{"formula": "Gd1 Na1 O4 Ti1", "sg": "Pbcm", "xc": "r²SCAN+U", "energy of the lowest non-altermagnetic order relative to the lowest altermagnetic order [meV per magnetic atom]": -0.2}
{"formula": "Al2 Ga1 Ti3", "sg": "P4/mmm", "xc": "r²SCAN", "rigidity modulus [GPa]": 80, "Young's modulus of elasticity [GPa]": 197}
{"formula": "Ca1 Ge1 O5 Zr1 (110) surface", "sg": "P-1", "xc": "r²SCAN", "ionization potential [eV]": 6.8}
{"formula": "Al3 Ni1 Zr2 (11-20) surface", "sg": "R-3m", "case": "NM calculation", "xc": "PBEsol", "work function φ [eV]": 4.2}
{"formula": "Br1 N1 Ra1 Sr1 (0001) surface", "sg": "R-3m", "xc": "r²SCAN+rVV10", "specific surface energy [J/m2]": 0.6}
{"formula": "Hf2 Ni1 (111) surface", "sg": "I4/mcm", "case": "NM calculation", "xc": "r²SCAN", "work function φ [eV]": 3.8}
{"formula": "Ca2 Cr1 Nb1 O6", "sg": "P2_1/c", "xc": "r²SCAN", "magnetic moment per atom [μB/atom]": 0.0}
{"formula": "Al1 Dy7 S5", "sg": "Cmcm", "xc": "r²SCAN", "enthalpy of formation [eV per atom]": -1.8}